Pd15Zn4Sb (P4/mmm); r2SCAN; Re(ε) at 633 nm: -7.2; imaginary dielectric function ε_2(633 nm): 22
PdGeAs4 (P21/c); r2SCAN; Re(ε) at 633 nm: 5.8; imaginary dielectric function ε_2(633 nm): 31
VWSi4 (C2/m); r2SCAN; Re(ε) at 633 nm: 18; imaginary dielectric function ε_2(633 nm): 8.5
Nb3SnB2 (P63/mmc); r2SCAN; Re(ε) at 633 nm: 6.7; imaginary dielectric function ε_2(633 nm): 20
Li2BaMg2Si2 (R-3m); r2SCAN; Re(ε) at 633 nm: 14; imaginary dielectric function ε_2(633 nm): 15
Ni2Zn2Al (Imma); r2SCAN; Re(ε) at 633 nm: -5.2; imaginary dielectric function ε_2(633 nm): 11
ScHfNiRu (F-43m); r2SCAN; Re(ε) at 633 nm: 1.8; imaginary dielectric function ε_2(633 nm): 13
Hf3PtAl3Ge2 (P-62m); r2SCAN; Re(ε) at 633 nm: 7.0; imaginary dielectric function ε_2(633 nm): 24